Within r²SCAN, Na interstitial at the C-core 90° basal Shockley partial dislocation in carborundum (SiC) in No. 186 (4H polytype, Burgers vector 1/3⟨1-100⟩, line along ⟨11-20⟩, glide plane (0001), core structure: glide set, with the double-period reconstruction, one defect per 12.3 Å of line) (remark: not checked against measurements) is found to have a transition level above the bulk valence band (+1/0, at the core) of 1.29 eV and a transition level above the bulk valence band (0/-1, at the core) of 1.46 eV.
Within r²SCAN, chromium on the gallium sublattice at the Ga-core 90° Shockley partial dislocation in gallium monoarsenide (GaAs) in No. 216 (Burgers vector 1/6⟨112⟩, line along ⟨110⟩, glide plane (111), core structure: glide set, with the double-period reconstruction, one defect per 16.0 Å of line) (remark: not checked against measurements) is found to have a transition level above the bulk valence band (+1/0, in the bulk) of 0.17 eV and a transition level above the bulk valence band (0/-1, in the bulk) of 0.65 eV.
Interstitial fluorine at an a-type threading edge dislocation (TED) in gallium mononitride (GaN) in No. 186 (Burgers vector 1/3⟨11-20⟩, line along [0001], glide plane (1-100), core structure: 5/7 ring, one defect per 10.4 Å of line) was studied in r²SCAN (remark: not checked against measurements), where its transition level above the bulk valence band (+1/0, at the core) equals 1.59 eV, its transition level above the bulk valence band (0/-2, at the core) equals 1.80 eV, its transition level above the bulk valence band (+3/+2, in the bulk) equals 0.02 eV and its transition level above the bulk valence band (+2/-1, in the bulk) equals 0.34 eV.